Calculated properties

Compound, System, Method, Remark, Result
"hydroxylated α-Al2O3(0001), with 15.3 bridging OH per nm², then modified (added HF: 0.7 per nm²)", "recoil ejection of F from the surface, kick along the outward normal to the F atom, which has 2 F-Al bonds to the surface and lies 3.22 Å below the highest atom, 1.37 nm² cell at 0 K", r2SCAN molecular dynamics, "not checked against measurements; it probably comes clear as an ion, and the cost of making it neutral is counted", outward kinetic energy left to the F once it has escaped (estimated after a recoil of 9.583 eV) 0.11 eV
"initially bare Mo(110), then modified (added F: 4.8 per nm²)", "recoil ejection of F from the surface, kick along the outward normal to the F atom, which has 3 F-Mo bonds to the surface and is outermost, 0.84 nm² cell at 0 K", r2SCAN molecular dynamics, not checked against measurements; the fragment may still share charge with the slab where its flight was stopped, outward kinetic energy left to the F once it has escaped (estimated after a recoil of 5.613 eV) 0.17 eV
"AlN(0001), with NH2 on three in four of the top Al atoms and NH3 on the rest, then modified (NH2 replaced by F: 1.0 per nm²)", "recoil ejection of F from the surface, kick along the outward normal to the F atom, which has 1 F-Al bond to the surface and lies 0.80 Å below the highest atom, 1.00 nm² cell at 0 K", r2SCAN molecular dynamics, not checked against measurements, outward kinetic energy left to the F once it has escaped (estimated after a recoil of 10.65 eV) 2.17 eV